crystal & symmetry & system & theory & remark & result \\
\hline
α-Al$_{2}$O$_{3}$ & - & Hg at the Al position (HgAl), M$_{tot}$ = 2 μ_B at q = +1, M$_{tot}$ = 1 μ_B at q = 0 & HISS & this method missed its lab check & transition level above valence band (+1/0) 1.99 eV; transition level below conduction band (+1/0) 7.46 eV \\
free-standing 2H-WSe$_{2}$ monolayer with P at the W site & - & - & HSE06 & such values missed their lab check & transition level above valence band (-1/-2) 2.49 eV; transition level below conduction band (-1/-2) -0.42 eV; transition level relative to the vacuum level (-1/-2) -2.98 eV \\
Cl_Se–V_Se complex with both defects in the same Se plane of free-standing monolayer 2H-MoSe$_{2}$ & - & - & r2SCAN+rVV10 & such values missed their lab check & transition level above valence band (+1/0) 0.49 eV; transition level below conduction band (+1/0) 1.08 eV; transition level relative to the vacuum level (+1/0) -5.09 eV; transition level above valence band (0/-1) 1.47 eV; transition level below conduction band (0/-1) 0.10 eV; transition level relative to the vacuum level (0/-1) -4.11 eV \\
α-quartz SiO2 & P3221 & Zr on Si's site next to a vacancy of Si, net spin 0 μB at charge -2 and 1 μB at charge -3, in a metastable form at charge -2 & DD-r2SCAN & it has rearranged away from the named sites; the same atoms are lower as another defect; one charge is never the lowest (negative U); an unsure charge correction & transition level above valence band (-2/-3) 6.12 eV; transition level below conduction band (-2/-3) 4.46 eV \\
diamond cubic Si & Fd$\bar{3}$m & Fe-Ga pair (Fe$_{\mathrm{i}}$–Ga$_{\mathrm{Si}}$), most favourable atomic arrangement for each defect charge & r2SCAN & - & transition level above valence band (+1/0) 0.03 eV; pressure coefficient of the transition level's height above the valence band (+1/0) -10 meV/GPa; pressure coefficient of the transition level's depth below the conduction band (+1/0) -7 meV/GPa \\
YAl$_{3}$N$_{4}$ (yttrium aluminum nitride) & Cm & Sr at the Y position (SrY), chemically ordered alloy & DD-RSH-CAM & the carriers may be the host's own; a charge may not be stable; this method missed its lab check & transition level above valence band (+3/+1) 1.01 eV; transition level below conduction band (+3/+1) 3.25 eV; transition level above valence band (+1/0) 1.11 eV; transition level below conduction band (+1/0) 3.15 eV \\
rutile SnO$_{2}$ & P4$_{2}$/mnm & Ni at the Sn position (NiSn), overall spin moment 0 μB when the defect charge is 0, 1 μB when it is -1, metastable arrangement when it is -1 & HISS & this method missed its lab check & transition level above valence band (0/-1) 1.52 eV; transition level below conduction band (0/-1) 2.53 eV \\
wurtzite BeO & P63mc & Nb on Be's site & HSE06 & less sure for a partly filled d or f shell; the host's gap may be too narrow & transition level above valence band (0/-1) 7.35 eV; transition level below conduction band (0/-1) 2.21 eV; transition level above valence band (-3/-4) 9.06 eV; transition level below conduction band (-3/-4) 0.51 eV \\